## Cu2AuGe (Pnma)
r2SCAN results
Ge-site V_zz: -5.84 ×10²¹ V/m²
Ge quadrupolar asymmetry parameter η_Q: 0.71
absolute value of eQV_zz/h at the germanium nucleus: 27.7 MHz
highest NQR transition frequency for Ge: 4.42 MHz

## La6Co2Sb (Immm)
r2SCAN results
formation energy from the elements: -0.28 eV per atom